r2SCAN and r2SCAN+rVV10 run on tetragonal Cu2BeSiTe4 (I-42m) finished: static dielectric constant ε0 = 11.9
r²SCAN run on trigonal Ac2O3 (actinium oxide) (P-3m1) finished: static dielectric constant ε0 = 24.1
r²SCAN run on trigonal CaAl2C2 (P-3m1) finished: static dielectric constant ε0 = 17.6
r2SCAN and HSE06 run on orthorhombic Li2CuO2 (lithium cuprate) (Immm) finished: static dielectric constant ε0 = 7.0
r2SCAN+U and HSE06 run on AgZnCo2F8 (Cmmm) finished: static dielectric constant ε0 = 7.0
r²SCAN run on Sr2SmSbO6 (P21/c) finished: static dielectric constant ε0 = 17.1; vs experiment: Sr2SmSbO6 (tetragonal): static permittivity = 11 (at 1 MHz)
r²SCAN run on Ba3GaO4F (I4/mcm) finished: static dielectric constant ε0 = 23.0
r²SCAN run on orthorhombic La2Zn2O5 (Pnma) finished: static dielectric constant ε0 = 24.4